Computed values

compound; theory; remark; log10 k∞ (s⁻¹) at 200 °C; log10 k∞ (s⁻¹) at 300 °C; log10 k∞ (s⁻¹) at 400 °C
gas-phase reaction InH2(vinyl) → InH3 + C2H2; transition-state theory on CCSD(T)//PBE0-D3(BJ); not checked against measurements; -10.6; -6.4; -3.5
gas-phase reaction AsH2(NHMe) → AsH3 + HN=CH2; transition-state theory on ωB97M-V//PBE0-D3(BJ); not checked against measurements; -18.2; -12.7; -8.9
the gas-phase reaction HfCl3(NHiPr) → HfHCl3 + HN=CMe2; transition-state theory on ωB97M-V//PBE0-D3(BJ); "not checked against measurements; the saddle lies below the separated products"; -4.0; -0.8; 1.3
gas-phase reaction InH2(OiPr) → InH + iPrOH; transition-state theory on CCSD(T)//PBE0-D3(BJ); not checked against measurements; -6.4; -3.0; -0.6
gas-phase reaction TiEt(NMe2)3 → TiH(NMe2)3 + C2H4; transition-state theory on CCSD(T)//PBE0-D3(BJ); not checked against measurements; -4.6; -1.6; 0.6
gas-phase reaction TiH(NEt2)3 → Ti(NEt2)2 + HNEt2; transition-state theory on CCSD(T)//PBE0-D3(BJ); "not checked against measurements; the saddle lies below the separated products; the products need a change of spin"; -9.6; -5.2; -2.4
the gas-phase reaction SnH3(iBu) → SnH2 + isobutane; transition-state theory on PBE0-D3(BJ); not checked against measurements; -10.6; -6.4; -3.5
the gas-phase reaction SiF3(OEt) → SiF3(OH) + C2H4; transition-state theory on r2SCAN-D4//PBE0-D3(BJ); not checked against measurements; -11.7; -7.3; -4.1
gas-phase reaction SiMe3(NHEt) → SiMe3(NH2) + C2H4; transition-state theory on ωB97M(2)//PBE0-D3(BJ); not checked against measurements; -19.0; -13.4; -9.4
gas-phase reaction Hf(nPr)Cl3 → HfHCl3 + propene; transition-state theory on PBE0-D3(BJ); "not checked against measurements; the saddle lies below the separated products"; -0.3; 2.1; 3.7
gas-phase reaction InMe2(NiPr2) → InHMe2 + iPrN=CMe2; transition-state theory on ωB97M(2)//PBE0-D3(BJ); not checked against measurements; -0.9; 1.6; 3.4
gas-phase reaction V(NHMe)4 → VH(NHMe)3 + HN=CH2; transition-state theory on ωB97M(2)//PBE0-D3(BJ); "not checked against measurements; the saddle lies below the separated products"; -6.7; -3.2; -0.7
gas-phase reaction InMe2(NHEt) → InMe2(NH2) + C2H4; transition-state theory on CCSD(T)//PBE0-D3(BJ); not checked against measurements; -16.3; -11.2; -7.5
the gas-phase reaction AlH3(NMe3) → AlH(NMe3) + H2; transition-state theory on ωB97M(2)//PBE0-D3(BJ); not checked against measurements; -17.4; -11.9; -8.0
gas-phase reaction Zr(NEtMe)4 → ZrH(NEtMe)3 + MeN=CHMe; transition-state theory on ωB97M-V//PBE0-D3(BJ); "not checked against measurements; the saddle lies below the separated products"; -4.4; -1.4; 0.8
gas-phase reaction Mo(OiPr)6 → MoH(OiPr)5 + Me2CO; transition-state theory on PBE0-D3(BJ); not checked against measurements; -7.5; -3.9; -1.4